Calculated properties

GaRhZn₂ (010) surface (P2₁/m), 4.1 Å slab by DFT-PBEsol -> DOS near EF (about ±0.2 eV) 0.690 states/eV per atom
Ba5Ga5Si (P-6m2), Sb substituting for Si, 1 in 4 by DFT-PBEsol (remark: doubtful) -> ΔE_sub -1.98 eV